First-principles data

At the RPBE level, substitutional Al on Ni sites at the NiAl(110)/TaN(0001) interface (WC-type TaN, Ta-terminated) (interface area per antisite atom 1.51 nm², commensurate at 13:20 surface cells, 16.1° twist, TaN strains 1.5% / -0.6%) (remark: the same calculation in r2SCAN missed its lab check; an idealized interface, with no sites tried inside the TaN; the conductor would break within itself first) shows an antisite-induced change in W_sep per atom, Rice–Wang thermodynamic model, antisite on the TaN fracture surface (negative if embrittling) of 0.06 eV.

At the r2SCAN-D4//ωB97X-D3(BJ) level, gaseous CrMe (name: methylchromium) (remark: not checked against measurements) shows a vertical ionization energy of 7.58 eV, an adiabatic ionisation energy of 7.53 eV, a vertical electron affinity EA_v of 0.35 eV, an EA_adiab of 0.37 eV and a VDE of the anion of 0.37 eV.

According to HSE06, C_{Si}-As_{Si} in alpha-quartz SiO2 (charge 0, spin 1/2, about C1 symmetry, nucleus: As with 4 O at 1.73 to 1.90 Å, part of the defect and with the most spin) (remark: this charge is never the stable one; the isotropic part lacks core polarization; in a test radical the isotropic part was over 25% off the all-electron value) has a ⁷⁵As hyperfine principal component A1 (ordered by increasing magnitude) of 3772 MHz, a principal HFCC A(⁷⁵As), intermediate in magnitude of 3820 MHz and a largest-magnitude principal value of the ⁷⁵As hyperfine tensor of 4058 MHz.

At the r2SCAN+rVV10 with HSE06 band edges level, interstitial Mn in α-GeTe in R3m (remark: a lower state may be missing; a further charge may be stable; this method missed its lab check) shows an upper limit of the stable charge-state range of 2 e and a lowest charge state that is stable of 0.00 e.

At the ωB97M-V//ωB97X-D3(BJ) level, the gas-phase DEA channel Ti(SiCl3)Cl3 + e⁻ → TiCl3⁻ + SiCl3 (remark: not checked against measurements) shows a reaction threshold energy from thermochemistry at 0 K of -0.53 eV.

According to rev-vdW-DF2, interstitial N at the coincidence interface of Pnma NiSi(010) with two sheets of graphene (one solute atom per 1.13 nm², matched at 4:21 surface cells, rotated by 12.6°, graphene strained by 2.4% and 1%) (remark: not checked against measurements; an idealized interface, with no sites tried inside the graphene) has a segregation energy of the most favorable segregation site, with respect to an interstitial site in bulk NiSi (negative for binding) of -2.79 eV.

At the r²SCAN level, GaN (P63mc) at a doping level of 2.7×10²¹ cm⁻³ (6.25% substitution of Ga by Ge) (without spin-orbit coupling, periodic arrangement of neutral dopant atoms, undoped bulk r2SCAN cell dimensions) (remark: the same calculation in HSE06 missed its lab check) shows a cc component of the optical mass tensor for undoped host bands rigidly filled to the same electron density of 0.593 mₑ and a m*_opt ⊥ c (undoped host, rigid bands, same n) of 0.663 mₑ.

At the r²SCAN level, a Ga atom (bonded to 4 O; 2.73 Å from the defect) at interstitial H (charge +1; as a hydroxyl; nearest metals In at 2.6 Å, Ga at 2.6 Å, In at 2.7 Å, Ga at 2.7 Å and Ga at 3.0 Å) in amorphous In-Ga-Zn oxide (In:Ga:Zn = 2:2:1) (remark: not checked against measurements; a learned potential made the glass; without the cell's charged background, about 0.2 eV higher per unit of positive charge; with the core hole its sign may differ) shows an initial-state ΔBE(Ga 1s) vs. the Ga mean in the defect-free film of 0.23 eV and a ΔEB(Ga 1s, initial state) with respect to the same site in the defect-free cell of 0.22 eV.